First-principles data

With r²SCAN+rVV10, we obtain for monoclinic samarium disulfide in P2₁/c a formation energy of -2.1 eV atom⁻¹.
With r²SCAN+rVV10, we obtain for half-Heusler NaZnAs a formation energy of -0.4 eV atom⁻¹.
With r²SCAN+D4, we obtain for monoclinic bismuth chloride in P2₁/m a formation energy of -1.2 eV atom⁻¹. In experiments on BiCl3 (phase not stated), the formation enthalpy is -379 kJ/mol (298 K).
Calculations on rhombohedral Tl₃SbS₃ in R3m with DFT-PBE yield a formation energy of -0.3 eV atom⁻¹.